DFT results

At the r2SCAN level, Mo2S (P4/nmm, No. 129) shows a transport spin polarization (negative if minority spins dominate) of 0.00 %, a smallest principal value of the plasma frequency tensor of 0.88 eV, an intraband plasma frequency maximised over crystal directions of 5.89 eV, a resistivity × mean free path (ρλ) of 11.0 10⁻¹⁶ Ω m², a resistivity × electron MFP, best axis of 7.5 10⁻¹⁶ Ω m² and a (ρλ)_max (worst axis) of 223.3 10⁻¹⁶ Ω m².

According to r²SCAN+rVV10, the (001) Hf4NbTe2 surface (I4/mmm, No. 139) has a WF of 3.95 eV.

According to PBEsol, Ca4In2N (I4_1/amd, No. 141) has a total magnetic moment per atom of 0.00 μ_B/atom.

According to r²SCAN+rVV10, Ba2CeThAs4 (Imma) has a G-modulus of 35 GPa and a Young's modulus of 89 GPa.